{"compound": "CdHg3SSeTe2", "space_group": "Cm", "method": "r²SCAN", "density [g/cm³]": 7.150, "mean distance to the nearest neighbour [Å]": 2.653, "lattice constant a [Å]": 8.942, "lattice constant b [Å]": 8.933, "lattice constant c [Å]": 7.709, "β of the conventional cell [°]": 125.4}